Calculated properties

Formula & Symmetry & System & Functional & Remark & Principal ¹¹⁵In hyperfine value (smallest in size) [MHz] & Principal ¹¹⁵In hyperfine value (middle in size) [MHz] & Principal ¹¹⁵In hyperfine value (largest in size) [MHz] \\
\hline
bixbyite In$_2$O$_3$ & #206 & (Al$_{\mathrm{In}}$ + Al$_{\mathrm{In}}$) complex, charge +1, spin 1/2, on the In site with 6 O at a mean 2.18 Å and the In site with 6 O at a mean 2.19 Å, about C1 symmetry, nucleus: In with 6 O at 2.13 to 2.25 Å, 3.88 Å from the atom with the most spin & HSE06 hybrid DFT & the isotropic part lacks core polarization & -47.0 & -51.8 & -52.7 \\